Computed values

Task: estimate the r²SCAN result for a (331)-oriented surface of Ti2MoIn in #225.
Answer: E_vac − EF 4.24 eV

Task: estimate the r²SCAN result for a (105)-oriented surface of α-ThSi2-type lanthanum digermanide.
Answer: E_vac − EF 3.60 eV

Q: What does r²SCAN give for a (131)-oriented surface of La2Ir2Ga in #64?
A: The E_vac − EF is 2.95 eV.

Q: What does r2SCAN+rVV10 give for a (10-11)-oriented surface of NiAs-type vanadium phosphide?
A: The E_vac − EF is 4.24 eV.